1. porous organosilicate glass (SiCOH) with two methyl groups to three Si (modelled as Si27C18O45H54), reaction Si-CH3 + H2 → Si-H + CH4 of one molecule with one Si-CH3 bond, at one 1.83 Å bond picked for a low product, with the attacked Si bonded to 3 O and 1 C, and the leaving C to 3 H and 1 Si at angles of 110°, 110° and 111° to the bond, in the product: r2SCAN+rVV10 (remark: the glass is a bond-switching model) distance of the molecule's attacking hydrogen atom from the attacked silicon atom 1.46 Å
2. gaseous GaMe3(NHMe2), name: (dimethylamine)trimethylgallium: ωB97X-D3(BJ) distance between the central Ga atom and a coordinating C atom 1.996 Å, gallium–nitrogen distance 2.160 Å, smallest ∠(C–Ga–C) 116 degrees, largest ∠C–Ga–C 118 degrees, smallest C–Ga–N valence angle 99 degrees, widest C–Ga–N angle 101 degrees
3. N* on Ru(0001) with 1 ML H* in fcc hollows, coverage of 0.99 × 10¹⁴ cm⁻²: r2SCAN+rVV10 (remark: at best metastable, as a reacted form is lower in r2SCAN+rVV10; a bond of the surface opens) closest bonding distance of adsorbate N to surface Ru 1.95 Å
4. (10-10) surface of fluorinated wurtzite-type ZnO, 11.9 F atoms/nm², ligand transfer F* + SiCl4 → Cl* + SiFCl3, which hands Cl to a top Zn atom (originally bonded to 4 F and 1 O), surface unit cell of 1.34 nm²: r2SCAN+rVV10 (remark: the surface is metastable, as it has a lower form) ΔE$_{ZPE}$ for the barrier measured from the adsorbed state 0.00 eV, ZPE(TS) − ZPE(separated reactants) 0.01 eV, ZPE correction to the adsorption energy before reaction 0.01 eV, ZPE correction to the reaction energy (separated reactants → separated products) 0.01 eV
5. elementary step IrH(CO)$_3$* + H* → Ir(CO)$_3$* + H$_2$* on Ir(111): harmonic transition-state theory on RPBE//rev-vdW-DF2 (remark: a lower path, on which other bonds change too, may exist) log10 of the forward rate constant in s⁻¹ at 200 °C, per site at unit coverages 4.2, log10 of the forward rate constant in s⁻¹ at 300 °C, per site at unit coverages 6.0, log10 of the forward rate constant in s⁻¹ at 400 °C, per site at unit coverages 7.3, base-10 logarithm of the per-site reverse rate constant in s⁻¹ at 300 °C and unit coverages 7.6
6. amorphous SiO$_2$ with a methylated surface, used as a model of SiOCH, having 2.8 Si-CH$_3$ and 1.4 OH per square nanometer, tricarbonyl(trimethylenemethane)ruthenium adsorbed on a full inhibitor layer of (dimethylamino)trimethylsilane (bound by SiMe3(NMe2) + H* → SiC3H9* + C2H7N; 0.7 per nm²), surface cell area 1.45 nm², p = 10 Pa: transition-state theory on rev-vdW-DF2//r2SCAN+rVV10 (remark: not checked against measurements; one patch of a glass that a learned potential made; the slab may have a lower form; with estimated vibrations) lg θ$_{eq}$ for molecular adsorption at 250 °C, with no reactions considered -9.8
7. pristine am-InGaZnO$_4$ surface, Cl atom (bonded to Al, and to In of the surface) of intact adsorbed AlCl3, coverage 0.86 × 10¹⁴ cm⁻²: r2SCAN ΔSCF on r2SCAN+rVV10 geometries (remark: its lab check passed, but had no case like this; one small patch, and a learned potential made the glass) BE(Cl 2p3/2) relative to E$_{vac}$ of the surface prior to adsorption (single-line experimental calibration) 204.76 eV
8. Σ3 asymmetric [1-10] tilt GB with boundary planes (55-1) and (117) in CsCl-type NiAl: RPBE (remark: not checked against measurements; a lower structure may exist) E$_{GB}$ 0.617 J/m2
9. the gas-phase ion-pair formation e⁻ + SnCl3(OSiMe3) → SnCl3⁻ + OSiMe3⁺ (rearranged) + e⁻: ωB97M-V//ωB97X-D3(BJ) (remark: not checked against measurements) reaction threshold energy from thermochemistry at 0 K 5.74 eV
10. H⁻ production by DEA to gas-phase CH$_2$F$_2$ with CHF$_2$ as the neutral fragment: ωB97M-V//ωB97X-D3(BJ) (remark: not checked against measurements) reaction threshold energy from thermochemistry at 0 K 3.53 eV
11. gallium-doped TiO$_2$ in the rutile phase (3 Ga replacing Ti, 1 Ga interstitial, 16-f.u. cell), minimum-energy configuration among those tried, relaxed to σ = 0, SG P1, ideal rutile axes a ≤ b, one domain, 0 K, constant strain: DFT-LDA (remark: the same calculation in r2SCAN+rVV10 missed its lab check; the rutile cell can't hold a distortion that may lower it; undoped rutile TiO2 comes out much too soft) average static dielectric constant 45.0, ε$_s$ along a 44.7, total (electronic + ionic) dielectric constant along b 38.2, static dielectric constant along c 52.2
12. alpha-Ga2O3 in R-3c, F on O's site, charge +1, no free-carrier scattering, 1e20 defects/cm³: HSE06 (partly with r2SCAN force constants) + T-matrix and Boltzmann transport (remark: the same calculation in r2SCAN missed its lab check on dopants that give free carriers) average defect scattering rate of 1.5 THz phonons from mass contrast alone 0.00040 ns⁻¹, average defect scattering rate of 2 THz phonons from mass contrast alone 0.0012 ns⁻¹, average defect scattering rate of 3 THz phonons from mass contrast alone 0.0055 ns⁻¹, average defect scattering rate of 4 THz phonons from mass contrast alone 0.012 ns⁻¹, average defect scattering rate of 6 THz phonons from mass contrast alone 0.011 ns⁻¹, average defect scattering rate of 8 THz phonons from mass contrast alone 0.94 ns⁻¹